r2SCAN run on tetragonal HfV2Ga4 (I4/mmm) finished: electric field gradient V_zz at Hf = 17.1 ×10²¹ V/m², EFG asymmetry parameter η at the Hf site = 0.00, size of the Hf NMR quadrupolar coupling C_Q = 1391 MHz, Hf NQR frequency ν_NQR (highest line) = 298 MHz, electric field gradient V_zz at V = -4.32 ×10²¹ V/m², EFG asymmetry parameter η at the V site = 0.00
r2SCAN run on tetragonal TiNbNi2Si4 (P4mm) finished: electric field gradient V_zz at Ti = -1.63 ×10²¹ V/m², EFG asymmetry parameter η at the Ti site = 0.00, size of the Ti NMR quadrupolar coupling C_Q = 9.75 MHz, Ti NQR frequency ν_NQR (highest line) = 2.09 MHz, electric field gradient V_zz at Nb = -3.25 ×10²¹ V/m², EFG asymmetry parameter η at the Nb site = 0.00